Q: What does rev-vdW-DF2 give for CH3O* on Ru(10-11)?
A: The nearest-neighbour O_ads–Ru_surf distance is 2.12 Å, the carbon–hydrogen bond length in the adsorbate is 1.10 Å and the carbon–oxygen bond length in the adsorbate is 1.44 Å.